First-principles data

At the PBE level, a (100) slab of ordered Zr0.5Hf0.5O2 (space group I-4m2) (6.0 Å film) shows an ionization energy of 6.4 eV.
According to HSE06@PBE, a (010) slab of ordered Sn0.5Ge0.5N (space group Ima2) (7.7 Å film) has an ionization energy of 4.9 eV.
According to PBEsol, a (001) slab of NaSb (space group P2_1/c) (16.4 Å film) has an ionization energy of 3.4 eV.
According to PBEsol, the (110) surface of zinc-blende SiGe (space group F-43m) (5.9 Å film, hydrogen-capped) has an ionization energy of 4.7 eV.